Simulation summary

[DFT-r2SCAN] γ-GaSe (space group R3m), sheet, 2 layers: electron affinity = 3.77 eV; vs measured: GaSe (phase not stated): electron affinity = 3.35 eV
[vdW-DF-cx] Ge3N4 (space group #220): average volume per atom = 11.5 Å³ per atom
[DFT-r2SCAN] ordered W0.375Mo0.625N (space group #8): cell parameter a = 10.03 angstrom, unit-cell parameter b = 5.719 angstrom, lattice constant c = 5.642 angstrom
[DFT-PBEsol] HfSnS4 (space group #74) (remark: doubtful): CBM effective mass = 0.26 m_0
[rigid-ion Morse (force field)] BaSrSnTiO6 (space group #25) (remark: doubtful): modulus of rigidity (Hill average) = 90.86 GPa, Young's modulus (Voigt–Reuss–Hill average) = 229.1 GPa, maximum zone-centre vibrational frequency of the computational cell = 751.4 cm-1, polycrystalline Poisson's ratio ν (Hill average) = 0.261, longitudinal sound velocity vl (polycrystalline) = 6.737 km s⁻¹, transverse wave speed cT in a polycrystalline solid = 3.832 km s⁻¹
[DFT-PBE] TiSiO4 (space group #30), vanadium substitutional on titanium, 1 out of 4 (remark: doubtful): largest local spin magnetic moment μ_spin = 0.741 Bohr magnetons
[DFT (LDA)] 3R-MoTe2 (space group R3m), sheet, 3 layers (remark: doubtful): valence band maximum below the vacuum level = 4.22 eV; vs measured: MoTe2 (P63/mmc): ionisation energy = 4.9 eV ((0001) face, photoemission)
[DFT-PBEsol] Ta2N (space group #162), (10-10) slab, 13.7 Å thick film: DOS within ~0.2 eV of EF = 0.567 states/eV per atom
[r²SCAN+rVV10] PbSnO2 (space group #129), 2D form, 2-layer: electron affinity = 2.02 eV
[DFT-PBEsol] Y2Sc2AlGaN6 (space group C2) (remark: doubtful: the cell and its end members may not have kept one structure): alloy formation enthalpy from the Imm2 parent compounds YScAlN3 and YScGaN3 = -3.136 meV atom⁻¹
[HSE03] ordered Cd0.5Zn0.5S (space group #160), (11-20) slab, 4.0 Å thick film: theoretical energy gap = 3.21 eV
[DFT-PBE] Sr4MgZnB4O12 (space group #12): heat of formation = -2.68 eV atom⁻¹
[DFT-PBE] LaNdH6 (space group #166), yttrium substitutional on neodymium, 1 out of 4 (remark: doubtful): DOS within ~0.4 eV of EF = 0.232 states/eV per atom, spin polarization near EF = 88.77 %
[DFT-PBEsol] Pb3ZrTi2O9 (space group #8), neutral missing titanium atom (6-fold site), cell size N_atoms = 30: average displacement of first-nearest-neighbor atoms away from the defect site = 0.220 angstrom, largest displacement of a host atom = 1.168 angstrom
[DFT (LDA)] CaAgAs (space group #189): theoretical energy gap = 0.00 eV
[PBE0] CdBeSeTe (space group P3m1): theoretical largest Eg near the Fermi energy = 2.942 eV, theoretical HOMO-LUMO energy gap ΔEHL = 2.942 eV